Calculated properties

Crystal	Space group	System	Theory	Remark	Result
Sc3In3GaN7	R3m, rhombohedral	-	DFT (LDA)	doubtful: it includes the strain energy of another functional's geometry	formation energy -1.0 eV/atom
Hf2V2C3N	Pmmm, orthorhombic	-	DFT-PBEsol	-	lowest optical phonon at the zone centre (negative if imaginary) 125.5 cm⁻¹
Rb2KInBr4	P2/m, monoclinic	+2% uniaxial strain along [001], other dimensions held	hybrid DFT (HSE06)	-	theoretical smallest direct gap 4.007 eV
Al3PAs2	Pmm2, orthorhombic	-	PET-OMat-S+D3(BJ) (machine-learned potential)	-	shear modulus (Hill average) 41.29 GPa; Young's modulus (Hill average) 105.2 GPa; Poisson's ratio (Hill average) 0.275; Vickers hardness (empirical estimate) 6.234 GPa; longitudinal speed of sound in a polycrystal 6.336 km/s; transverse speed of sound in a polycrystal 3.531 km/s
LuSc3N4	P-43m, cubic	-	DFT (r2SCAN)	-	hole mass (harmonic mean over directions) 1.665 m_e
BeMgCd2Te4	Cm, monoclinic	-	AM05	-	hole mass (harmonic mean over directions) 0.264 m_e; energy of mixing from BeCd3Te4 and BeMg3Te4 in the Cm structure 2.502 meV/atom
HgCd4STe4	R3m	-0.8% biaxial strain in the (0001) plane	DFT (r2SCAN)	-	lowest optical phonon at the zone centre (negative if imaginary) 17.28 cm⁻¹
YSc2InN4	P4mm, tetragonal	-	vdW-DF2	-	hole mass (harmonic mean over directions) 0.387 m_e